Calculated properties

ReWS₃Te (P3m1), sheared by +1.12% between the [0001] and [11̄00] axes
functional: optB86b-vdW
density of states N(E) averaged over approximately EF ± 0.2 eV: 0.360 states/eV per atom
strain energy: 0.105 meV/atom
τ: 0.151 GPa

Zn₆Mo (Fm3̄m)
functional: rSCAN
density of states N(E) averaged over approximately EF ± 0.2 eV: 0.635 states/eV per atom